First-principles data

1. As$_{2}$Sn$_{2}$Sr [R$\bar{3}$m], (11$\bar{2}$0) slab, 8.4 Å thick layer: PET-MAD-S 1.6 (machine-learned potential) specific surface energy 0.58 J/m^2
2. Sc5GeS4 [I4/m], (110) surface, 11.7 Å film: HSE06 density of states N(E) averaged over approximately E$_{F}$ ± 0.2 eV 0.412 states/eV per atom
3. AsBi$_{2}$K$_{8}$Rb$_{4}$Sb [Imm2]: r²SCAN electron band mass 0.12 m₀
4. Ni$_{3}$Zr$_{2}$ [Cmce]: r²SCAN+rVV10 volume 15.0 A^3/atom
5. CdI2, Hg substituting for Cd in a sheet, 1 in 12: GGA-PBEsol CBM depth below vacuum 4.34 eV
6. AgMg$_{3}$Pd$_{12}$ [P4/mmm], neutral $\mathrm{Va_{Pd}}$ (site 2 of 5), 32-atom cell, μ$_{i}$ = μ$_{i}$(pure element): GGA-PBEsol formation enthalpy 1.26 eV
7. CuS$_{3}$ScSn [P2$_{1}$/m], $\mathrm{Pb_{Cu}}$, site fraction 1/6: vdW-DF2 (remark: doubtful: it includes the strain energy of another functional's geometry) substitution energy E$_{sub}$ 1.21 eV
8. MnAl12 [Im-3]: LAK density of states N(E) averaged over approximately E$_{F}$ ± 0.4 eV 0.250 states/eV per atom
9. I$_{3}$K$_{2}$Rb [Immm]: HSE06 computed largest gap near E$_{F}$ 4.843 eV, computed E$_{LUMO}$ − E$_{HOMO}$ 4.843 eV
10. antiferroelectric NaCN [Pmmn], O substituting for N, 1 in 16: r²SCAN substitution energy E$_{sub}$ -0.09 eV
11. CGe$_{8}$Sn [Cm], neutral $\mathrm{Va_{Ge}}$ (site 5 of 8), periodic cell with 30 atoms: r²SCAN maximum host-atom displacement 2.116 Å
12. AlAs$_{2}$In$_{2}$P [I$\bar{4}$m2], (100) slab, 8.3 Å thick layer: r²SCAN computed electronic band gap 1.47 eV
13. Au3Cu [Cmmm]: r²SCAN computed electronic band gap 0.00 eV; vs experiment: Au3Cu (ordered L1_2, Pm-3m): band gap 0 eV (metallic, no gap)
14. AsCo$_{3}$O$_{8}$ [R$\bar{3}$m]: PBEsol+DMFT maximum PM-phase persistent d-shell moment 0.647 μB, largest unscreened (instantaneous) d-shell local moment 1.424 μB
15. BaMgS2 [Pnma], (001) surface, 6.9 Å film: HSE06 CBM depth below vacuum 3.22 eV
16. ScNi6Ge4 [P-6m2], Si substituting for Ge (9-fold site), 1 in 12: HSE06 (remark: doubtful: it includes the strain energy of another functional's geometry) substitution energy E$_{sub}$ -0.76 eV